reaction Zr(CH3O)(MeCp)2(CH2)* → Zr(CH3O)(MeCp)2* + CH2* on Si-terminated ZrSi2(021) (axes c < a < b) by rev-vdW-DF2 => Zr-C bond length in the transition state (breaking bond) 3.07 Å, ν_imag of the transition state (magnitude, slab frozen) 50 cm-1, net Bader charge of the adsorbate at the transition state -0.69 e, E_ZPE(TS) − E_ZPE(IS) -0.03 eV
step Zr(CH₃)F₃* + H* -> ZrF₃* + CH₄* over Al-terminated D0₂₃ ZrAl₃(110) by rev-vdW-DF2 (remark: the saddle is only one stage's, and another may be higher; DFT didn't follow the whole path) => Zr-C bond length in the transition state (breaking bond) 2.39 Å, length of the forming C-H bond in the transition state 1.49 Å, ν_imag of the transition state (magnitude, slab frozen) 1017 cm-1, net Bader charge of the adsorbate at the transition state -1.53 e, E_ZPE(TS) − E_ZPE(IS) 0.00 eV